Simulation summary

lutetium nickel arsenide Lu₂Ni₁₂As₇ (P-6) | DFT-r2SCAN | density ρ: 9.35 g/cm3 | cohesive energy: 4.55 eV per atom | density of states at the Fermi level: 0.52 per eV per atom